Computed values

the mean of r2SCAN and BEEF-vdW predicts that oxygen on a monolayer of Pt on Au(111) has an oxygen adsorption energy (θ = 1/4 ML) of -1.51 eV, a differential O adsorption energy from 1/4 to 1/2 ML of -0.93 eV, a differential adsorption energy of oxygen on going from 1/2 to 1 monolayer of 0.37 eV, an adsorbate-induced work function change at 1/4 ML of -0.08 eV, an O–surface stretching frequency at 1/4 ML of 386 1/cm and an energy of interchanging the first and second layers of the O-covered surface of 0.39 eV per atom.
the mean of r2SCAN and BEEF-vdW gives O adsorbed on monolayer Al on Ag/Au(111) an oxygen adsorption energy (θ = 1/4 ML) of -4.39 eV, an O–surface stretching frequency at 1/4 ML of 321 1/cm and an energy of interchanging the first and second layers of the O-covered surface of 1.9 eV per atom.
r2SCAN (VASP, free layers: 2, k points: 12, layers: 4, spin orbit: False) predicts that oxygen on +4.5%-strained Pt_ML/Os(0001) has an oxygen adsorption energy (θ = 1/4 ML) of -0.91 eV and an O–surface stretching frequency at 1/4 ML of 427 1/cm.
r2SCAN (our DFT code, four layers) predicts that O on Zr–Hf–Zr(0001) under -1.3% strain has an oxygen adsorption energy (θ = 1/4 ML) of -6.18 eV.